[HSE06] CaGaLiNi (R3m, no. 160): DOS within ~0.2 eV of EF = 0.530 states/eV per atom, VRH shear modulus G = 21.15 GPa, modulus of elasticity (Hill average) = 55.19 GPa, elastic stiffness constant C11 = 100.4 GPa, elastic stiffness constant C12 = 51.76 GPa, elastic stiffness constant C13 = 26.23 GPa
[r2SCAN+rVV10] Mg2Zr2Zn (I4/mmm): DOS within ~0.2 eV of EF = 0.647 states/eV per atom
[r2SCAN] GaGe3Ti2 (Amm2, no. 38), +2.4% (001) biaxial strain: unit-cell edge length a = 3.756 Å, b lattice parameter = 3.747 Å, lattice parameter c = 13.98 Å, volumetric mass density = 6.469 g/cm3, average distance from each atom to its closest neighbor = 2.654 Å, minimum first-shell coordination distance d_min of Ge = 2.610 Å
[LAK] Pb5Rh4Sn3 (P-43m, no. 215): E_form = -0.11 eV atom⁻¹
[rVV10] AsCa2PS6 (R3, no. 146), -0.5% (0001) biaxial strain: strain energy per atom = 0.336 meV atom⁻¹, average in-plane stress (tensile positive) = -0.442 GPa
[HSE06] CdO2Sr (R-3m, no. 166), same cell size and shape as SrCaO2: calculated direct band gap = 3.445 eV
[OFR2] Al3NiRu2 (Cmmm, no. 65): calculated electronic band gap = 0.00 eV
[TM] HfAuZn2 (F-43m): DOS within ~0.2 eV of EF = 0.326 states/eV per atom, average electron speed at the Fermi level = 7.149 10⁵ m/s
[r2SCAN] CaGePtSi2 (I4mm, no. 107): phonon resistivity ρph perpendicular to c at room temperature = 26.74 micro-ohm cm, phonon-limited electrical resistivity ρc at room temperature = 34.52 micro-ohm cm, e-ph coupling constant = 0.534, 300 K electron mean free path = 6.986 nm
[HISS] RhSi2V5 (P-4m2, no. 115): calculated electronic band gap = 0.00 eV
[r2SCAN] Cs3RbNa2P2 (P3m1): E_form = -0.36 eV atom⁻¹
[PBEsol] AsBe3H3Sb2Sr3 (R3, no. 146): hole conductivity effective mass (directional harmonic mean) = 0.786 m_0, VRH shear modulus G = 45.18 GPa, modulus of elasticity (Hill average) = 106.9 GPa, Γ-point frequency of the computational cell's topmost phonon branch = 1445 cm-1, enthalpy of mixing ΔH_mix from the P3m1 end members SrBeAsH and SrBeSbH = 6.386 meV atom⁻¹, Poisson's ratio (Hill) = 0.183